formula; case; method; remark; result
NH(ad) → H(ad) + N(ad) on PtSi(011) (Si termination, b < a < c); -; r²SCAN+rVV10//rev-vdW-DF2; "not checked against measurements; the surface itself rearranges"; ΔE_rxn (species adsorbed separately) 0.57 eV
bare Cu(111); "reaction RuO4 → RuO3* + O* at a full inhibitor layer of hexafluoroacetylacetone (enol) (bound by Hhfac → C5HO2F6* + ½ H2; 2.7 per nm²), less one molecule per cell,, 1.48 nm² cell"; rev-vdW-DF2//r²SCAN+rVV10; "not checked against measurements; the inhibitors move aside, over an unknown barrier"; reaction energy before product desorption, relative to the separated reactants -2.12 eV